Simulation summary

Tm2Ge2O7 (P41212); HSE06; formation enthalpy: -2.75 eV/atom
K2AgSbO4 (P4/mmm); r²SCAN; formation enthalpy: -1.38 eV/atom
Cr2CoB2 (Cmmm); r²SCAN; formation enthalpy: -0.30 eV/atom
CoRu3 (P63/mmc); r²SCAN; formation enthalpy: 0.13 eV/atom
Sr3NiCu2 (Cmcm); PBEsol; formation enthalpy: -0.01 eV/atom
WS3 (Amm2); r²SCAN+rVV10; formation enthalpy: -0.25 eV/atom
CaV7O8 (Fm-3m); r²SCAN+U; formation enthalpy: -2.25 eV/atom
Nb2GeB2 (Pmmn); r²SCAN; formation enthalpy: -0.61 eV/atom
Pd2PtCu4 (R-3m); r²SCAN; formation enthalpy: -0.07 eV/atom
ordered Mg0.75Zn0.25In2S4 (P-4m2); r²SCAN+rVV10; formation enthalpy: -1.00 eV/atom
Heusler MgNi2In; r²SCAN; formation enthalpy: -0.18 eV/atom
ordered Ta0.5Nb0.5Pt2 (C2/m); r²SCAN; formation enthalpy: -0.79 eV/atom